pyroxene CaZnGe2O6; G0W0 from r2SCAN, before the exciton; calculated G₀W₀ quasiparticle gap (excitonic effects neglected): 5.39 eV